HSEsol predicts that Zr<sub>4</sub>CN [Cmmm] (+2% biaxial strain in the (010) plane) has a D(E) averaged from about 0.2 eV below to about 0.2 eV above E<sub>F</sub> of 0.436 states/eV per atom, a strain energy of 16.07 meV per atom and a mean in-plane stress σ<sub>∥</sub> (positive = tensile) of 7.622 GPa.
r2SCAN predicts that ordered Cd<sub>0.2</sub>Hg<sub>0.8</sub>S<sub>0.2</sub>Se<sub>0.2</sub>Te<sub>0.6</sub> [Cm] has a ΔE<sub>f</sub> of -0.30 eV/atom.